First-principles data

* tetragonal ordered BaHf0.5Zr0.5O3 (P4/mmm), P = 4.5 GPa: DFT-LDA calculated band-gap energy 3.27 eV
* rhombohedral InAlNBr (R3m): r²SCAN+rVV10 calculated band-gap energy 0.00 eV
* 6H-SiC (P63mc), started as P63mc (form 1): HSE06@PBE calculated band-gap energy 2.97 eV; vs observed: band gap 3.0 eV (6H, 300 K)
* monoclinic ordered WVS1.5Se2.5 (Pm), constrained to the W2Mo2S3Se5 lattice: PBE+D3(BJ) calculated band-gap energy 0.00 eV